r²SCAN+rVV10 with HSE06 band edges predicts that interstitial Pt in Rb2Pt3S4 (Fmmm) has a 0–0 transition energy for electron capture starting from charge state +1 of 1.76 eV, a reorganisation energy λ for electron capture by a centre of charge +1 of 0.24 eV, an average phonon energy for electron capture in charge state +1 of 20 meV, a lower bound on the Huang–Rhys factor S for electron capture in charge state +1 of 12.0, a classical CC-diagram barrier to nonradiative electron trapping by a defect of charge +1 of 2.39 eV and a vertical emission energy for radiative electron capture by the +1 state of 1.52 eV.